crystal, case, method, remark, "effective migration barrier over 10 Å, measured from the lowest site [eV]"
interstitial Co in a-SiN:H with 20 at.% H, "charge state q = +1, arithmetic mean over cells", r2SCAN+rVV10 on r2SCAN geometries, not checked against measurements; the glass is a bond-switching model, 1.62
added Na atom in a-Ta₃N₅, "charge state q = +1, arithmetic mean over cells", r2SCAN+rVV10 on r2SCAN geometries, not checked against measurements; a learned potential made the glass, 3.91
an extra Ga atom in amorphous Al2O3, "charge +1, mean over cells", DD-PBE0 on r2SCAN geometries, not checked against measurements; a learned potential made the glass; a lower path may be missing, 3.72
extra calcium atom in amorphous SiOₓ where x = 1.5, "charge state q = +1, arithmetic mean over cells", DD-PBE0 on r2SCAN geometries, not checked against measurements; the glass is a bond-switching model; charge or spin leaves the guest in some cells, 0.92
an extra Rh atom in amorphous Al2O3, "charge +1, mean over cells", r2SCAN+rVV10 on r2SCAN geometries, not checked against measurements; a learned potential made the glass; a lower path may be missing, 2.85
"extra Tl atom in organosilicate glass (SiCOH), CH₂ bridge fraction 25%", "charge state q = +1, arithmetic mean over cells", HSE06 on r2SCAN geometries, not checked against measurements; the glass is a bond-switching model, 1.01
added La atom in a-LaAlO₃, "charge state q = +3, arithmetic mean over cells", r2SCAN+rVV10 on r2SCAN geometries, not checked against measurements; a learned potential made the glass, 4.11
an extra Sb atom in amorphous Si3N4, "charge 0, mean over cells", PBEsol on r2SCAN geometries, not checked against measurements; a learned potential made the glass; a saddle is unconfirmed; the guest binds to a flaw of the glass in some cells; an electronic state is unsure; a lower path may be missing, 5.05
added Ag atom in a-As₂Se₃, "charge state q = +1, arithmetic mean over cells", DD-PBE0 on r2SCAN geometries, the same calculation in r2SCAN missed its lab check; a learned potential made the glass; the guest binds to a flaw of the glass in some cells, 0.59
"interstitial indium impurity in amorphous hydrogenated silicon-rich nitride (SiN:H, 13% H)", "charge state q = +1, arithmetic mean over cells", r2SCAN+rVV10 on r2SCAN geometries, not checked against measurements; the glass is a bond-switching model; an electronic state is unsure; a lower path may be missing, 3.31
an extra Ru atom in amorphous AlN, "charge 0, mean over cells", DD-PBE0 on r2SCAN geometries, not checked against measurements; a learned potential made the glass; charge or spin leaves the guest in some cells, 3.31
single Rh atom inserted into an amorphous SiCN:H network with 39 at.% H, "charge state q = 0, arithmetic mean over cells", DD-PBE0 on r2SCAN geometries, not checked against measurements; the glass is a bond-switching model, 1.62